Li6PAs (No. 187), +3% biaxial strain parallel to (10-10); HSE06@PBE; calculated band gap: 1.25 eV
Pb2HfSnO6 (P4/mmm); SevenNet-l3i5 (machine-learned potential) (remark: without LO-TO splitting); top optical phonon: 718 cm-1
Cd3ZnS3Se (No. 6), under uniaxial strain of +1.5% in the [010] direction; GLLB-SC; calculated band gap: 2.31 eV
Ga3P2As (No. 8), ordered Cm structure; GFN1-xTB (tight binding); energy relative to the Imm2 order: 2.164 meV/atom
La3Cr5SiO14 (No. 143); PBE+U; volume: 13.3 Å³/atom
InGa2As3 (No. 119), +1.2% biaxial strain parallel to (001); PBE+D3(BJ) (remark: without LO-TO splitting); top optical phonon: 247 cm-1
Li2H2SbCl (No. 6); vdW-DF; mean electron mass: 0.10 m_e
Ba2ZrTiO6 (Fm-3m); rigid-ion Morse (force field); longitudinal speed of sound in a polycrystal: 6.840 km/s; transverse speed of sound in a polycrystal: 3.805 km/s; elastic Debye temperature: 527.1 K
GeSn2C2 (No. 44), at a pressure of 1 GPa; rev-vdW-DF2; volume: 17.3 Å³/atom
HgZn2S3 (P3m1), +1% biaxial strain in the (0001) plane; PBEsol; hole mass (harmonic mean over directions): 0.298 m_e; energy relative to the unstrained cell: 1.335 meV/atom; mean in-plane stress, positive in tension: 1.135 GPa
In2PAs (R-3m); MACE-MPA-0 (machine-learned potential); lowest optical phonon at the zone centre (negative if imaginary): 61.62 cm⁻¹
WMo2S6 (No. 156), under uniaxial strain of -2% in the [11-20] direction; PBE+D3(BJ); lattice constant a: 3.149 Å; lattice constant c: 18.08 Å; density: 6.153 g/cm³; mean distance to the nearest neighbour: 2.391 Å; shortest distance from W to its first shell of neighbours: 2.396 Å; longest distance from W to its first shell of neighbours: 2.413 Å